First-principles data

According to DFT (r2SCAN), ThCu2Sn2 [P4/nmm] (+1% (001) biaxial strain) (remark: doubtful) has a shortest bond length from Th to its first coordination sphere of 3.338 angstrom.